Computed values

| crystal | method | activation energy Q_GB for silver self-diffusion at the as-annealed coverage [eV] |
|---|---|---|
| Ag with 0.18% Ca, 80 nm grains and Σ5(310) boundaries | PBE saddles and defect formation energies, linear in coverage | 1.02 |
| 0.08% Sn-doped Ag with 40 nm grains and Σ5(310) GBs | PBE saddles and defect formation energies, linear in coverage | 0.346 |